Computed values

BiInO<sub>4</sub> in No. 65
functional: HSE06
remark: or more
HSE06 minimum direct CB1–CB2 splitting near the CBM: 3 eV
minimum direct CB1–CB2 splitting near the CBM (HSE06, up to 5 eV): 5.00 eV